First-principles data

Within r²SCAN, scandium silver germanide (ScAgGe) (Pnma) is found to have a principal component of the electric field gradient at the scandium site of 1.07 ×10²¹ V/m², an EFG asymmetry (Sc) of 0.75, an unsigned quadrupole coupling constant (QCC) of Sc of 5.69 MHz, a highest pure quadrupole resonance frequency of scandium of 1.15 MHz, a principal component of the electric field gradient at the silver site of -2.02 ×10²¹ V/m² and an EFG asymmetry (Ag) of 0.61.

Within r²SCAN, intermetallic NiZn2Al (Pmmn) is found to have a principal component of the electric field gradient at the nickel site of -0.27 ×10²¹ V/m², an EFG asymmetry (Ni) of 0.28, an unsigned quadrupole coupling constant (QCC) of Ni of 1.06 MHz, a highest pure quadrupole resonance frequency of nickel of 0.536 MHz, a principal component of the electric field gradient at the zinc site of -0.85 ×10²¹ V/m² and an EFG asymmetry (Zn) of 0.70.

Within r²SCAN, sodium magnesium cadmium chloride (Na2MgCdCl6) (R3) is found to have a principal component of the electric field gradient at the magnesium site of 0.044 ×10²¹ V/m², an EFG asymmetry (Mg) of 0.00, an unsigned quadrupole coupling constant (QCC) of Mg of 0.214 MHz, a highest pure quadrupole resonance frequency of magnesium of 0.064 MHz, a principal component of the electric field gradient at the cadmium site of 0.50 ×10²¹ V/m² and an EFG asymmetry (Cd) of 0.00.

Within r²SCAN, copper nickel oxide (Cu2NiO2) (C2/c) is found to have a principal component of the electric field gradient at the nickel site of -9.44 ×10²¹ V/m², an EFG asymmetry (Ni) of 0.02, an unsigned quadrupole coupling constant (QCC) of Ni of 37.0 MHz, a highest pure quadrupole resonance frequency of nickel of 18.5 MHz, a principal component of the electric field gradient at the oxygen site of 1.75 ×10²¹ V/m² and an EFG asymmetry (O) of 0.48.

AgB2AsO6 (C2/c) was studied in r²SCAN+rVV10, where its principal component of the electric field gradient at the silver site equals -9.92 ×10²¹ V/m², its EFG asymmetry (Ag) equals 0.90, its principal component of the electric field gradient at the boron site equals 2.59 ×10²¹ V/m², its EFG asymmetry (B) equals 0.04, its unsigned quadrupole coupling constant (QCC) of B equals 2.54 MHz and its highest pure quadrupole resonance frequency of boron equals 1.27 MHz.

cesium rubidium potassium fluoride (Cs4RbK3F8) (R-3m) was studied in r²SCAN, where its principal component of the electric field gradient at the rubidium site equals 4.23 ×10²¹ V/m², its EFG asymmetry (Rb) equals 0.00, its unsigned quadrupole coupling constant (QCC) of Rb equals 13.7 MHz, its highest pure quadrupole resonance frequency of rubidium equals 6.83 MHz, its principal component of the electric field gradient at the potassium site equals 1.36 ×10²¹ V/m² and its EFG asymmetry (K) equals 0.32.

intermetallic MnFeGa (I4mm) was studied in r²SCAN, where its principal component of the electric field gradient at the gallium site equals -2.58 ×10²¹ V/m², its EFG asymmetry (Ga) equals 0.00, its unsigned quadrupole coupling constant (QCC) of Ga equals 10.7 MHz and its highest pure quadrupole resonance frequency of gallium equals 5.33 MHz.

Within r²SCAN, intermetallic Hf3Zr2In2 (C2/m) is found to have a principal component of the electric field gradient at the zirconium site of -4.45 ×10²¹ V/m², an EFG asymmetry (Zr) of 0.25, an unsigned quadrupole coupling constant (QCC) of Zr of 18.9 MHz, a highest pure quadrupole resonance frequency of zirconium of 5.61 MHz, a principal component of the electric field gradient at the indium site of 6.14 ×10²¹ V/m² and an EFG asymmetry (In) of 0.76.

intermetallic SrPd2In2 (C2/m) was studied in r²SCAN, where its principal component of the electric field gradient at the strontium site equals -6.54 ×10²¹ V/m², its EFG asymmetry (Sr) equals 0.11, its unsigned quadrupole coupling constant (QCC) of Sr equals 48.2 MHz, its highest pure quadrupole resonance frequency of strontium equals 8.03 MHz, its principal component of the electric field gradient at the palladium site equals 8.71 ×10²¹ V/m² and its EFG asymmetry (Pd) equals 0.52.

Within r²SCAN, calcium iridium silicide (CaIrSi) (P4/nmm) is found to have a principal component of the electric field gradient at the calcium site of -1.14 ×10²¹ V/m², an EFG asymmetry (Ca) of 0.00, an unsigned quadrupole coupling constant (QCC) of Ca of 1.12 MHz, a highest pure quadrupole resonance frequency of calcium of 0.240 MHz, a principal component of the electric field gradient at the silicon site of -0.49 ×10²¹ V/m² and an EFG asymmetry (Si) of 0.00.

Within r²SCAN+rVV10, sodium lithium cerium selenide (NaLiCeSe3) (P2_1/m) is found to have a principal component of the electric field gradient at the sodium site of 0.176 ×10²¹ V/m², an EFG asymmetry (Na) of 0.51, an unsigned quadrupole coupling constant (QCC) of Na of 0.443 MHz, a highest pure quadrupole resonance frequency of sodium of 0.231 MHz, a principal component of the electric field gradient at the lithium site of 0.041 ×10²¹ V/m² and an EFG asymmetry (Li) of 0.02.

intermetallic HfZr2Co (Cmcm) was studied in r²SCAN, where its principal component of the electric field gradient at the hafnium site equals -2.77 ×10²¹ V/m², its EFG asymmetry (Hf) equals 0.65, its unsigned quadrupole coupling constant (QCC) of Hf equals 226 MHz, its highest pure quadrupole resonance frequency of hafnium equals 46.2 MHz, its principal component of the electric field gradient at the zirconium site equals -4.96 ×10²¹ V/m² and its EFG asymmetry (Zr) equals 0.05.

Hf2CN (R-3m) was studied in r²SCAN, where its principal component of the electric field gradient at the nitrogen site equals -0.48 ×10²¹ V/m², its EFG asymmetry (N) equals 0.00, its unsigned quadrupole coupling constant (QCC) of N equals 0.235 MHz and its highest pure quadrupole resonance frequency of nitrogen equals 0.176 MHz.

Within r²SCAN+U, cerium zirconium fluoride (CeZr2F11) (Ibam) is found to have a principal component of the electric field gradient at the zirconium site of -6.20 ×10²¹ V/m², an EFG asymmetry (Zr) of 0.30, an unsigned quadrupole coupling constant (QCC) of Zr of 26.4 MHz and a highest pure quadrupole resonance frequency of zirconium of 7.78 MHz.

Cs2Cu2P6O18·8H2O (P-1) was studied in r²SCAN+U, where its principal component of the electric field gradient at the cesium site equals -6.78 ×10²¹ V/m², its EFG asymmetry (Cs) equals 0.75, its unsigned quadrupole coupling constant (QCC) of Cs equals 0.562 MHz and its highest pure quadrupole resonance frequency of cesium equals 0.113 MHz.

scandium copper sulfide (Sc3CuS) (Cmcm) was studied in r²SCAN, where its principal component of the electric field gradient at the copper site equals -4.61 ×10²¹ V/m², its EFG asymmetry (Cu) equals 0.42, its unsigned quadrupole coupling constant (QCC) of Cu equals 24.5 MHz, its highest pure quadrupole resonance frequency of copper equals 12.6 MHz, its principal component of the electric field gradient at the sulfur site equals -0.48 ×10²¹ V/m² and its EFG asymmetry (S) equals 0.01.